DFT results

According to rev-vdW-DF2, cyclo-C(CH2CH3)(O)CHCHCHCH adsorbed on Ir(100) has a nearest-neighbour O_ads–Ir_surf distance of 2.10 Å, a nearest-neighbour C_ads–Ir_surf distance of 2.13 Å, a d_max(C-C) within the adsorbate of 1.54 Å and a C-O bond length of the adsorbed species of 1.46 Å.